DFT results

DFT-r2SCAN gives a (0 2 1)-oriented Re6OsIr surface (Pmm2) a γ_surf of 3.24 J/m2.